First-principles data

a-InGaZnO4 at a low density of 4.75 g/cm³, In atom (bonded to 4 O at 2.03 to 2.08 Å), melt-quench model no. 6, without defects
functional: r2SCAN
remark: such values missed their lab check, which had only other elements; a learned potential made the glass; the sign means little, as η is near 1
indium-115 quadrupolar coupling C_Q: -100 MHz
EFG asymmetry parameter η: 0.94

a-In–Ga–Zn–O with cation ratio In:Ga:Zn = 10:1:1, In atom (bonded to 6 O at 2.15 to 2.27 Å), melt-quench model no. 1, without defects
functional: r2SCAN
remark: such values missed their lab check, which had only other elements; a learned potential made the glass
indium-115 quadrupolar coupling C_Q: 99 MHz
EFG asymmetry parameter η: 0.39

a-In–Ga–Zn–O with cation ratio In:Ga:Zn = 1:1:4, In atom (bonded to 5 O; 3.83 Å from the defect) at an O vacancy (charge 0; the missing O was bonded to 1 In, 1 Ga and 1 Zn; nearest metals Ga at 1.4 Å, In at 1.8 Å, Zn at 2.5 Å, In at 3.5 Å and In at 3.5 Å)
functional: r2SCAN
remark: such values missed their lab check, which had only other elements; a learned potential made the glass
indium-115 quadrupolar coupling C_Q: -132 MHz
EFG asymmetry parameter η: 0.44

a-In–Ga–Zn–O with cation ratio In:Ga:Zn = 2:2:1, In atom (bonded to 6 O; 2.76 Å from the defect) at interstitial H (charge +1; as a hydroxyl; nearest metals Zn at 2.4 Å, Zn at 2.6 Å, In at 2.7 Å, In at 2.7 Å and In at 2.8 Å)
functional: HSE06 on r2SCAN geometries
remark: such values missed their lab check, which had only other elements; a learned potential made the glass; the sign means little, as η is near 1
indium-115 quadrupolar coupling C_Q: -102 MHz

a-In–Ga–Zn–O with cation ratio In:Ga:Zn = 1:1:2, In atom (bonded to 6 O; 3.62 Å from the defect) at interstitial H (charge -1; as H on metal; nearest metals Zn at 1.7 Å, Ga at 1.7 Å, Zn at 2.9 Å, Zn at 3.0 Å and In at 3.3 Å)
functional: r2SCAN
remark: such values missed their lab check, which had only other elements; a learned potential made the glass; usually not the lowest form at this charge; includes a lasting rearrangement of the glass
indium-115 quadrupolar coupling C_Q: -179 MHz
EFG asymmetry parameter η: 0.81

a-In–Ga–Zn–O with cation ratio In:Ga:Zn = 4:2:3, In atom (bonded to 5 O; to 6 O without the defect; 2.38 Å from the defect) at an O vacancy (charge 0; the missing O was bonded to 4 In; nearest metals In at 2.2 Å, In at 2.2 Å, In at 2.4 Å, In at 2.4 Å and In at 3.1 Å)
functional: HSE06 on r2SCAN geometries
remark: such values missed their lab check, which had only other elements; a learned potential made the glass
indium-115 quadrupolar coupling C_Q: 191 MHz

a-In–Ga–Zn–O with cation ratio In:Ga:Zn = 2:1:1, In atom (bonded to 6 O; 3.89 Å from the defect) at interstitial H (charge -1; as a hydroxyl; nearest metals In at 2.5 Å, In at 2.7 Å, Zn at 2.8 Å, Zn at 2.8 Å and In at 2.9 Å)
functional: HSE06 on r2SCAN geometries
remark: such values missed their lab check, which had only other elements; a learned potential made the glass; the structure isn't a minimum in HSE06; metals trap two of the electrons, and in HSE06 such forms are almost never as stable as charge +1; includes a lasting rearrangement of the glass
indium-115 quadrupolar coupling C_Q: 243 MHz

amorphous In-Zn mixed oxide with a molar In-to-Zn ratio of 5:1, In atom (bonded to 5 O at 2.08 to 2.25 Å), melt-quench model no. 1, without defects
functional: r2SCAN with semicore states
remark: such values missed their lab check, which had only other elements; a learned potential made the glass; the sign means little, as η is near 1
indium-115 quadrupolar coupling C_Q: 146 MHz